Calculated properties

DD-r²SCAN predicts that Pd_{Ga} in β-Ga2O3 [C2/m, No. 12] (gallium site having 6 oxygen neighbours, mean distance 2.00 Å, excess of spin-up over spin-down worth 0 μB at charge +1 and 1 μB at charge 0) (remark: the host also self-traps holes; such barriers missed their lab check, and real ones can be far lower) has a classical barrier for hole capture at charge state 0 (configuration-coordinate diagram) of 0.60 eV and a ΔE_b for h⁺ capture (Marcus), initial charge state 0 of 0.49 eV.